[HSE06 on r²SCAN geometries] low-density amorphous InGaZnO4 (5.53 g/cm³), Zn atom (bonded to 4 O; 3.61 Å from the defect) at interstitial H (charge +1; as a hydroxyl; nearest metals In at 2.6 Å, In at 2.6 Å, In at 2.7 Å, Ga at 2.8 Å and Ga at 2.8 Å) (remark: such values missed their lab check; a learned potential made the glass; includes a lasting rearrangement of the glass): ⁶⁷Zn quadrupole coupling constant (C_Q) = 32.1 MHz